Compound; Space group; System; Functional; Remark; Result
the reaction Al(Cp)* → Al* + (Cp)* on Al-terminated NiAl(100); -; -; optB88-vdW//rev-vdW-DF2; "the same calculation in rev-vdW-DF2 missed its lab check; an adsorbate's ring lies on the surface, and has nearly left its metal; the barrier may be far too high, as the path may not begin at the reactant's lowest pose"; Ea from the adsorbed reactant 0.60 eV
gas-phase dissociative ionization e⁻ + CrO2(NEtMe)2 → CrO2(NEtMe)⁺ (rearranged) + NEtMe + 2 e⁻; -; -; r2SCAN-D4//ωB97X-D3(BJ); "not checked against measurements; the double hybrid and the other functionals disagree; a ground state's spin is unsure"; thermochemical threshold at 0 K 11.05 eV
β-gallium oxide; -; defect pair of a Fe substitutional on Ga and a Ca substitutional on Ga (FeGa–CaGa), charge -1, spin 5/2, on the Ga site with 6 O at a mean 2.00 Å and the Ga site with 6 O at a mean 2.00 Å, about C1 symmetry, nucleus: O with 2 Ga at 1.83 to 1.85 Å and 1 Fe at 1.99 Å, 1.99 Å from the atom with the most spin; PBEsol on HSE06 geometries; -; "Fermi contact hyperfine coupling a_iso of ¹⁷O -17.2 MHz; ¹⁷O dipolar hyperfine coupling T (A∥ = a_iso + 2T) -1.54 MHz; e²qQ/h for ¹⁷O 5.75 MHz; N↑ − N↓ in the atom's Voronoi cell 0.125 electrons"
amorphous In-Ga-Zn-O (In:Ga:Zn = 2:3:1); -; "O atom (bonded to 2 Ga and 1 Zn; 3.24 Å from the defect) at an O vacancy holding one H (charge +1; as H on metal; the missing O was bonded to 2 In and 1 Ga; nearest metals Ga at 1.9 Å, In at 1.9 Å, In at 2.5 Å, Ga at 2.9 Å and Zn at 3.0 Å)"; HSE06 on r2SCAN geometries; "such values missed their lab check; a learned potential made the glass"; nuclear quadrupole coupling constant C_Q of ¹⁷O 5.94 MHz
bare monoclinic ZrO2(-111); -; "Cl atom (in Cl2Si; bonded to Si; one of 2 alike) of the adsorbed product of the step SiCl3* → SiCl2* + Cl* (earlier: Si2Cl6 dissociates at its bond to SiCl3; SiCl3 = trichlorosilyl), coverage 0.75 per nm²"; r2SCAN ΔSCF on r2SCAN+rVV10 geometries; "its lab check passed, but had no case like this; the product may have lower forms"; Cl 2p3/2 core-level binding energy (CLBE, from the surface's pre-adsorption vacuum level, aligned to one measured peak) 204.42 eV
hydroxylated m-HfO2(-111) with terminal and bridging OH coverages of 2.3 and 2.3 nm⁻²; -; "Cl atom (bonded to Ga, and to Hf of the surface; one of 2 alike) of intact adsorbed GaCl3, surface concentration Γ = 0.76 nm⁻²"; r2SCAN on r2SCAN+rVV10 geometries; -; "net Bader charge of the chlorine atom in the ground state -0.59 e; final-state Bader charge of Cl, including the core-hole charge 0.08 e; increase in the adsorbate's Bader electron population with the core hole (an overestimate of the charge transfer) 0.18; range of initial-state Cl 2p3/2 core-level shifts among like atoms (max − min) 0.19 eV"
monoclinic arsenic telluride; -; Au in an interstitial position (Au_i); HSE06 hybrid DFT; this charge state isn't settled; "dNN(Au–As) at q = +1 2.58 Å; dNN(Au–As) at q = -1 2.54 Å"
sublimation Sn3(Me)6S3(s) → Sn3(Me)6S3(g); -; crystal of discrete molecules packed in P21/c, 8 f.u. in the primitive cell; rev-vdW-DF2; "this method missed its lab check on differences between like compounds; probably too high, as the crystal has no thermal expansion or disorder"; molar entropy of sublimation at T = 298 K and p = 1 bar 232 J/(mol K)
amorphous In-Zn-O with In:Zn = 1:2; -; "O atom (bonded to 1 In and 3 Zn; 3.17 Å from the defect) at an O vacancy holding one H (charge +1; as H on metal; the missing O was bonded to 2 In and 1 Zn; nearest metals Zn at 1.8 Å, In at 2.0 Å, In at 2.3 Å, In at 3.2 Å and Zn at 3.5 Å)"; HSE06 on r2SCAN geometries; "such values missed their lab check; a learned potential made the glass"; nuclear quadrupole coupling constant C_Q of ¹⁷O 3.00 MHz
reaction MoH2Cp2* → MoHCp2* + H* on Mo(321) precovered with 10.8 O per nm²; -; 1.67 nm² surface supercell; harmonic transition-state theory on RPBE//rev-vdW-DF2; "an adsorbate's ring lies on the surface, and has nearly left its metal; an adsorbed state may be short-lived; it may split as it lands; no saddle, as the path falls straight to the products; may be too fast, as any rise to the separated fragments isn't counted; the reactant is unbound in this method, so this means little"; "log10(k1/s⁻¹), forward step, T = 200 °C 12.1; log10(k1/s⁻¹), forward step, T = 300 °C 12.2; log10(k1/s⁻¹), forward step, T = 400 °C 12.3"
SiO2 (amorphous, surface OH: 4.1 nm⁻²); -; band of the antisymmetric Si-O stretch of O bonded to two Si (one mode per cell) at the reacting site before the step O-H* + O-SiMe2(NMe2)* → (O)2SiMe2* + HNMe2 (earlier: SiMe2(NMe2)2 binds at O-H and loses NMe2 as HNMe2), 1.5 nm² supercell; r2SCAN+rVV10; "not checked against measurements; one small patch, and a learned potential made the glass"; absolute IR intensity A per cell (E-field perpendicular to the surface) 140 km/mol
Sn-O bond breaking by H2O in the water-solvated Sn(OH)3-OSn(OH)3 cluster model of SnO2; -; model with 4 extra explicit waters, bond hydrolysis in pure water; ωB97M-V/C-PCM//B3LYP-D4; "this method missed its lab check; the change with temperature is unreliable; the metal has fewer neighbors than in many solids, so may react far more easily than its film; the metal may hold too few waters; ωB97M-V's barriers on metals are below measured ones; forms with a further bridge, which can be much lower, were left out"; "log10 of the per-bond transition state theory rate in s⁻¹ at 80 °C in pure H2O 5.6; log10 of the per-bond transition state theory rate in s⁻¹ at 160 °C in pure H2O 7.0"
paraguanajuatite (Bi2Se3); -; Ir replacing Bi, each chemical potential set to the energy per atom of the pure element; rev-vdW-DF2 with HSE06 band edges; not checked against measurements; "formation energy (EF = Eg/2) 1.27 eV; most stable charge state with the Fermi level at midgap 0.00 e"
gas-phase dissociative electron attachment e⁻ + MnCp(C2H4)(CO)2 → MnCp(CO)2⁻ + C2H4; -; -; ωB97M-V//ωB97X-D3(BJ); "not checked against measurements; the double hybrid and the other functionals disagree"; thermochemical threshold at 0 K -0.07 eV
lone Bi ad-atom on Os(0001); -; -; transition-state theory on PBEsol with r2SCAN+rVV10's prefactor; "the same calculation in r2SCAN+rVV10 missed its lab check on barriers; only a scale, as the barrier is under 3 kT"; hopping rate per path in the easiest direction at 400 °C 9.8e+10 s⁻¹
Cl adatom on Al/Rh-terminated RhAl(110) with 4.9 AlCl per nm² preadsorbed; -; 1.01 nm² surface supercell; optB88-vdW//rev-vdW-DF2; "the same calculation in rev-vdW-DF2 missed its lab check on clean surfaces; an adsorbed state may be short-lived"; "adsorption energy (negative values indicate binding) -3.18 eV; change in adsorption energy relative to the clean surface (positive = weaker binding) 0.32 eV"
zirconium (Zr); P63/mmc; substitutional Ge (GeZr); r2SCAN meta-GGA; -; "μ(Ge) 0 μ_B; defect relaxation volume -12.7 Å³; minimum Ge-Zr distance 3.09 Å"
4-atom Mg cluster on hydroxylated α-Al2O3(0001), with 15.3 bridging OH per nm²; -; minimum-energy configuration found, non-reacted with the surface; HSE06+D3(BJ)//r2SCAN+rVV10; "the same calculation in r2SCAN+rVV10 missed its lab check; may include a change of the surface itself"; "−E_form per atom of the adsorbed cluster, relative to isolated adatoms (positive = stable) 0.31 eV; binding energy per atom relative to free atoms (positive = bound) 0.89 eV; dissociation energy into adsorbed 2-atom and 2-atom clusters 1.28 eV"
HZO (HfZrO4); Pc; defect pair of an Y substitutional on Hf and an Al substitutional on Hf (YHf–AlHf), polar orthorhombic phase, Hf and Zr in alternate (001) planes, charge -1, spin 1/2, about C1 symmetry, nucleus: Zr with 7 O at 2.06 to 2.33 Å, 3.62 Å from the atom with the most spin; PBEsol on HSE06 geometries; this charge is never the stable one; "⁹¹Zr quadrupole coupling constant CQ -28.6 MHz; N↑ − N↓ in the atom's Voronoi cell -0.001 electrons"
TiN(111), with a full layer of NH in the places of the next N; -; one impact of a neutral 25 eV Ar atom, incident along the normal, on a line that passes 1.44 Å from H 1.0 Å above the top and 1.54 Å from H 1.0 Å above the top, slab at 0 K; r2SCAN molecular dynamics; "not checked against measurements; one trajectory, not a mean"; residual broken-bond count in the slab 0.00
free-standing (110)-cut membrane of rutile-structured TiO2 (P42/mnm) comprising 6 cationic layers; -; 2×1 cell, bare, 1 Al on Ti sites and 1 F on O sites per 38 Å² cell, dopants in the middle layers; one-shot HSE06 on r2SCAN+rVV10 orbitals and geometries; not checked against measurements; solution energy (taking up corundum and HF and giving off rutile TiO2 and H2O) -0.305 eV per Al
4H-silicon carbide; P63mc; Ru substitutional on Si (RuSi), 4H polytype, charge -1, spin 1/2, on the hexagonal site of Si, about Cs symmetry, nucleus: C with 3 Si at 1.83 Å and 1 Ru at 2.07 Å, 2.07 Å from the atom with the most spin; DD-PBE0 on HSE06 geometries; -; "isotropic ¹³C hyperfine coupling constant 15.4 MHz; ¹³C anisotropic hyperfine parameter b (A∥ = a + 2b) 6.56 MHz; N↑ − N↓ in the atom's Voronoi cell 0.076 electrons"
SiO2 on Si(001); -; "added C atom (bonded to 1 H at 1.12 Å and 3 Si at 1.92 to 1.95 Å; 4.1 Å into the Si from the interface) at C on Si's site with added H (charge -1; 3.8 Å into the Si from the interface) in a stack"; r2SCAN ΔSCF on HSE06 geometries; "atoms' shifts narrowly missed their lab check; one small model of the interface"; C 1s peak position in binding energy (zero at the Si VBM, one-point experimental calibration) 282.61 eV
cyclopentadienylcobalt dicarbonyl on clean Ta(110); -; undissociated, 0.81 molecules/nm²; r2SCAN+rVV10; -; "min. d(O–Ta), adsorbate O to surface Ta 2.19 Å; min. d(C–Ta), adsorbate C to surface Ta 2.12 Å; largest-magnitude change in Co-C bond length on adsorption (signed) 0.270 Å; largest-magnitude change in C-O bond length on adsorption (signed) 0.256 Å; largest change in C–C bond distance upon adsorption -0.020 Å"